Computed values

AlAs2Bi2Ga3 (Pm), point defect Si(Ga) (site 3 of 3), 16.7% Si; PBE+D3(BJ); electronic density of states near the Fermi level (within about 0.4 eV) 0.180 states/eV per atom
CsBSe3 (P21/c), (001) surface, 8.9 Å film; PET-OMAD-S (machine-learned potential); γ_surf 0.26 J/m^2
As3Cd4Rb (R-3m), point defect Se(As) (8-fold site), 1 in 12; r2SCAN meta-GGA; electronic density of states near the Fermi level (within about 0.4 eV) 0.093 states/eV per atom
C5Ti8 (R-3m), neutral point defect V(Ti) (3-fold site), 26-atom cell; r2SCAN meta-GGA; electronic density of states near the Fermi level (within about 0.4 eV) 0.567 states/eV per atom
GeSeSnTe (R3m), (11-20) surface plane, 6.3 Å film; DFT (PBE); electron affinity 4.13 eV
Sr2Co2O5 (P4/mmm); LAK (remark: doubtful); electronic density of states near the Fermi level (within about 0.4 eV) 0.296 states/eV per atom; spin polarisation in the vicinity of the Fermi level -83.54 %
SSeW (Cm), free-standing 2D crystal, 1 layer; PBE+D3(BJ); ionization potential 5.32 eV
AlGaIn2S6 (R3); PBE+D3; formation energy per atom -0.76 eV per atom
AgCuGa4Li2S8 (Amm2); PBE+D3(BJ) (remark: doubtful); directionally averaged hole effective mass (harmonic mean) 0.813 m0
Y2ScAlO6 (R3), neutral Y vacancy (site 2 of 2), 40-atom cell; r2SCAN meta-GGA; total spin moment per cell 3 Bohr magnetons; maximum spin magnetic moment on a single atom 0.584 Bohr magnetons
graphite (carbon) (P6_3/mmc), free-standing 2D crystal, 2 layers; vdW-DF2; cleavage energy Ecl 0.44 J/m^2
Lu2NbO16Si4Ta (P-4m2); DFT-LDA; theoretical electronic band gap 2.65 eV